We ran DFT (r2SCAN) on oxygen trapped by the nitrogen vacancy in ZrN in Fm-3m, no. 225 (O coordinated by 6 Zr, vacancy formation energy included, O referenced to O<sub>2</sub> gas and removed N to elemental N) (remark: not checked against measurements) and found that its solution energy E<sub>sol</sub> excluding zero-point energy is -1.41 eV and its zero-point-corrected energy of solution ΔE<sub>sol</sub> is -1.40 eV.
When zinc substituting for titanium (ZnTi) in TiSi<sub>2</sub> in Cmcm, no. 63 (rich limits from the elemental reference phases or the onset of spontaneous vacancy formation, neglecting secondary compound phases) is calculated with RPBE on r2SCAN geometries (remark: not checked against measurements), the heat of solution of bulk zinc at the Ti-rich limit is 3.72 eV and the heat of solution of bulk zinc at the Si-rich limit is 2.34 eV.
When titanium interstitial in amorphous SiO<sub>2</sub> (charge +2, Fermi level at the gap centre, ⟨lowest-energy site⟩ averaged over the simulation cells) is calculated with r2SCAN+rVV10 on r2SCAN geometries (remark: not checked against measurements; a learned potential made the glass), the E<sub>sol</sub> (ref. bulk Ti) is 1.36 eV and the E<sub>sol</sub> (ref. free Ti atom) is -3.52 eV.
When an extra Pd atom in amorphous Zr41Si11N48 (relaxed from the largest voids, mean over sites) is calculated with DFT (r2SCAN) (remark: not checked against measurements; a learned potential made the glass), the E<sub>sol</sub> (ref. bulk Pd) is -0.18 eV.
When Bi on Mo's site in MoC in P-6m2 (rich limits set by the pure elements or spontaneous vacancies, ignoring other compounds) is calculated with DFT (r2SCAN) (remark: not checked against measurements), the heat of solution of bulk bismuth at the Mo-rich limit is 7.82 eV and the heat of solution of bulk bismuth at the C-rich limit is 7.39 eV.
We ran DD-PBE0 on r2SCAN geometries on an extra Ni atom in amorphous MgAl2O4 (charge +2, Fermi level at mid-gap, mean over cells' lowest sites) (remark: not checked against measurements; a learned potential made the glass) and found that its E<sub>sol</sub> (ref. free Ni atom) is -3.04 eV.
We ran RPBE on r2SCAN geometries on magnesium substituting for niobium (MgNb) in Nb<sub>4</sub>N<sub>3</sub> in I4/mmm, no. 139 (most favorable crystallographically distinct site) (remark: not checked against measurements) and found that its solution energy of Mg relative to bulk Mg and bulk Nb is 0.25 eV.
We ran DFT (r2SCAN) on gallium in an interstitial position (Ga<sub>i</sub>) in NbB<sub>2</sub> in P6/mmm, no. 191 (remark: not checked against measurements; the ideal crystal is unstable in this method; it pushes an atom of B off its site) and found that its dissolution energy of Ga, referenced to bulk Ga is 8.21 eV.
We ran RPBE on r2SCAN geometries on gold interstitial in amorphous Ru<sub>50</sub>Ti<sub>50</sub> (relaxed from the largest voids, site-averaged) (remark: not checked against measurements; a learned potential made the glass) and found that its E<sub>sol</sub> (ref. bulk Au) is 0.06 eV.
We ran DFT (r2SCAN) on calcium substituting for silicon (CaSi) in Mo<sub>3</sub>Si in Pm-3n, no. 223 (remark: not checked against measurements) and found that its solution energy of Ca relative to bulk Ca and bulk Si is 5.32 eV.
When iron substituting for tungsten (FeW) in W<sub>2</sub>C in P-31m, no. 162 is calculated with DFT (r2SCAN) (remark: not checked against measurements), the solution energy of Fe relative to bulk Fe and bulk W is 0.48 eV.
When cadmium substituting for nitrogen (CdN) in HfN in Fm-3m, no. 225 (rich limits from the elemental reference phases or the onset of spontaneous vacancy formation, neglecting secondary compound phases) is calculated with optB86b-vdW on r2SCAN geometries (remark: not checked against measurements), the heat of solution of bulk cadmium at the Hf-rich limit is 6.84 eV and the heat of solution of bulk cadmium at the N-rich limit is 8.50 eV.